[GGA-PBE] YRe₂SiC [Cmcm], biaxially strained by +2% in the (001) plane: electronic DOS in a window of about ±0.2 eV centered on the Fermi energy = 0.479 states/eV per atom, energy difference ΔE with respect to the unstrained lattice = 10.99 meV per atom, mean biaxial stress (tension positive) = 5.435 GPa
[rev-vdW-DF2] body-centered cubic elemental rubidium: electronic DOS in a window of about ±0.2 eV centered on the Fermi energy = 0.878 states/eV per atom, mean magnitude of the group velocity on the Fermi surface = 7.427 10⁵ m/s, VRH shear modulus G = 0.98 GPa, isotropic Young's modulus in the Voigt–Reuss–Hill (VRH) scheme = 2.76 GPa, single-crystal elastic constant C11 = 4.98 GPa, single-crystal elastic constant C12 = 4.45 GPa; vs experiment: shear modulus = 0.91 GPa (bcc, 298 K, annealed), Young's modulus = 2.35 GPa (bcc), C11 = 2.96 GPa (single crystal, 298 K), C12 = 2.5 GPa (bcc, 298 K)
[GGA-PBEsol] Zr₃N₂ [R-3c], biaxially strained by -1.5% in the (10-10) plane: electronic DOS in a window of about ±0.2 eV centered on the Fermi energy = 0.406 states/eV per atom, energy difference ΔE with respect to the unstrained lattice = 8.882 meV per atom, mean biaxial stress (tension positive) = -6.638 GPa
[GFN1-xTB (tight binding)] SnSi3Ge4 [P3m1]: electronic DOS in a window of about ±0.2 eV centered on the Fermi energy = 0.085 states/eV per atom
[TPSS] InSrN [P4₂/mmc]: electronic DOS in a window of about ±0.2 eV centered on the Fermi energy = 0.490 states/eV per atom
[GGA-PBEsol] HfAs [Fm-3m]: electronic DOS in a window of about ±0.2 eV centered on the Fermi energy = 0.448 states/eV per atom, mean magnitude of the group velocity on the Fermi surface = 8.364 10⁵ m/s
[GGA-PBEsol] PdNiGe₂ [Pmn2₁], +0.5% [100] uniaxial strain: electronic DOS in a window of about ±0.2 eV centered on the Fermi energy = 0.264 states/eV per atom, energy difference ΔE with respect to the unstrained lattice = 0.009 meV per atom, axial stress under uniaxial loading (tensile positive) = 0.179 GPa
[PW91] In [P6/mmm]: electronic DOS in a window of about ±0.2 eV centered on the Fermi energy = 0.566 states/eV per atom, mean magnitude of the group velocity on the Fermi surface = 13.21 10⁵ m/s